Computed values

Q: What does DFT-PBEsol give for Ti3Si4C7 (R3m) (remark: doubtful)?
A: The total (electronic + ionic) dielectric constant is 19.3.